First-principles data

InNaF₄ in Cmc2₁; GGA-PBE; ΔH_f: -2.58 eV/atom
3R-InSe; r2SCAN+rVV10; ΔH_f: -0.65 eV/atom; vs experiment: formation enthalpy = -118 kJ/mol (rhombohedral, 298 K)
Zn₂Pd₃ZrH in P4/mmm; r²SCAN; ΔH_f: -0.56 eV/atom
Zr₂CTe₂ in R3̄m; r2SCAN+rVV10; ΔH_f: -0.92 eV/atom
LiZnSb in F-43m; r2SCAN+rVV10; ΔH_f: -0.42 eV/atom
Rh₂YbB₂C in I4/mmm; r²SCAN; ΔH_f: -0.57 eV/atom
3R-GaSe; r²SCAN; ΔH_f: -0.69 eV/atom; vs experiment: GaSe (phase not stated): formation enthalpy = -146.4 kJ/mol (298 K)
Rb2WCl6 in I4/mmm; r2SCAN+rVV10; ΔH_f: -1.73 eV/atom; vs experiment: Rb2WCl6 (Fm-3m): formation enthalpy = -1429 kJ/mol, or -1.646 eV/atom (single crystal, 298 K)
ThO(CO3) in Amm2; HSE; ΔH_f: -2.70 eV/atom
hexagonal BaBr₂; r2SCAN+rVV10; ΔH_f: -2.56 eV/atom; vs experiment: BaBr2 (Pnma): formation enthalpy = -180.4 kcal/mol (298 K)
Cu₂SbS₄ in P3̄m1; r²SCAN; ΔH_f: -0.26 eV/atom
ZrCu₂Br₃Cl₃ in R3; r2SCAN+D4; ΔH_f: -1.23 eV/atom
CuCaO₂ in Amm2; rev-vdW-DF2; ΔH_f: -1.93 eV/atom
In₂TeSe₂ in Cm; r2SCAN+rVV10; ΔH_f: -0.58 eV/atom
AgBa₂Sb in Fm3̄m; HSE; ΔH_f: -0.83 eV/atom
PbBiO2I in Cmcm; r²SCAN; ΔH_f: -1.23 eV/atom